r²SCAN molecular dynamics predicts that the recoil ejection of HfCl from the surface of hydroxylated monoclinic HfO2(001), with 7.6 bridging OH per nm², then modified (OH replaced by Cl: 5.7 per nm²) (kick along the outward normal to the group HfCl as a whole with ligands that it shared with its neighbours, which has 4 Hf-O, 1 Hf-Cl and 1 Cl-Hf bonds to the surface and whose Hf lies 2.52 Å below the highest atom, 1.06 nm² cell at 0 K, one trajectory after a recoil of 13.77 eV, the departing fragment being the kicked atoms with any ligands that hung on them, less any that have broken away) (remark: may be off, as the trajectory didn't conserve energy well) has a magnetic moment within the departing fragment's atomic spheres (at 14.8 fs) of 0.00 μB, a magnetic moment within the departing fragment's atomic spheres (at 31.3 fs) of 0.00 μB, a magnetic moment within the departing fragment's atomic spheres (at 50.8 fs) of 0.00 μB, a magnetic moment within the departing fragment's atomic spheres (at 74.8 fs) of 0.00 μB, a magnetic moment within the departing fragment's atomic spheres (at 106.3 fs) of 0.00 μB and a magnetic moment within the departing fragment's atomic spheres (at 152.8 fs) of 0.00 μB.